DFT results

compound & space group & system & functional & remark & result \\
\hline
BaMn2PAs(100) slab & I4mm & 5.7 Å film & optB88-vdW & - & density of states within about 0.2 eV of the Fermi level 0.679 states/eV per atom; spin polarisation near the Fermi level -26.79 %; largest spin moment on one atom 2.950 μB \\
Sr2Ir3Rh & R-3m & V_Ir (q = 0) center, 24-atom cell, from the pure elements & DFT-LDA & doubtful: it includes the strain energy of another functional's geometry & formation energy 1.42 eV \\
Ta5W4Pt(110) slab & P4/mmm & 4.6 Å film & SG4 & - & density of states within about 0.2 eV of the Fermi level 1.126 states/eV per atom \\
TaCo4Al5(101) slab & P4/mmm & 8.3 Å film & HSE06 hybrid DFT & - & calculated band gap 0.00 eV \\
GeSiN2O(010) slab & Cc & 8.5 Å film & HSE06 hybrid DFT & - & calculated smallest direct gap 3.908 eV \\
ordered In0.25Al0.75P & P-4m2 & In_Al (q = 0) center (site 1 of 4), 32-atom cell & HSE06 hybrid DFT & - & calculated widest gap near the Fermi level 2.034 eV; calculated gap between filled and empty levels 2.034 eV \\
Ca2Au2PSb & P3m1 & S_Sb center, 1 in 9 & HSE06 hybrid DFT & doubtful & substitution energy 0.06 eV \\
CoPt2Ni(11-20) slab & R-3m & 12.0 Å film & r2SCAN meta-GGA & - & work function 4.77 eV \\